Simulation summary

Calculations on diamond cubic elemental silicon(111) surface (Fd-3m, #227) (12.6 Å film, hydrogen-capped) with HSE06@PBE yield a calculated band gap of 1.57 eV. Experiment gives bulk Si (cubic, Fd-3m) a band gap of 1.12 eV (298 K).